Computed values

At the DFT-r2SCAN level, Ca2Fe2Ge2N in C2/m shows a D(E) averaged from about 0.4 eV below to about 0.4 eV above E_F of 0.479 states/eV per atom.

According to DFT-HSE06, an O-on-N substitution (O_N) in Cr3PdN in Pm-3m (x_O = 25%) (remark: not the ground state; doubtful) has a D(E) averaged from about 0.4 eV below to about 0.4 eV above E_F of 0.660 states/eV per atom.

According to r2SCAN+SOC, RuB in Immm has a D(E) averaged from about 0.4 eV below to about 0.4 eV above E_F of 0.313 states/eV per atom.

At the MGGAC level, Mg8Pd2Ag4SnSi in C2/m shows a D(E) averaged from about 0.4 eV below to about 0.4 eV above E_F of 0.267 states/eV per atom.

At the DFT-HSE06 level, an In-on-Pt substitution (In_Pt) in WPt2 in Immm (x_In = 5.56%) shows a D(E) averaged from about 0.4 eV below to about 0.4 eV above E_F of 0.408 states/eV per atom.

According to r2SCAN+rVV10, a Zn-on-Cu substitution (Zn_Cu) in η-Ti4Cu2O (on 1 of 8 sublattice sites) has a D(E) averaged from about 0.4 eV below to about 0.4 eV above E_F of 0.648 states/eV per atom, a spin polarization P close to the Fermi level of -18.51 %, a net spin magnetic moment per cell of 7.075 μB and a largest local spin magnetic moment μ_spin of 0.469 μB.

According to DFT-HSE06, a Ge-on-Bi substitution (Ge_Bi) in MgAgBi in P4/nmm (on 1 of 8 sublattice sites) has a D(E) averaged from about 0.4 eV below to about 0.4 eV above E_F of 0.183 states/eV per atom.

According to DFT-PBEsol, TiNb2Sb in P4_2/mmc has a D(E) averaged from about 0.4 eV below to about 0.4 eV above E_F of 1.076 states/eV per atom.